First-principles data

Calculations on one N atom replacing one O atom in amorphous In-Ga oxide (In:Ga atomic ratio 1:5) (at an O site originally bonded to Ga at 1.84 Å, Ga at 1.91 Å, Ga at 1.95 Å, Fermi level at the conduction band minimum, against ½N2 and ½O2) with HSE06 hybrid DFT (remark: a learned potential made the glass; not checked against measurements, and a related check on crystals missed; a single hole may be bound too weakly; one site in one model) yield a formation energy (charge 0) of 4.49 eV.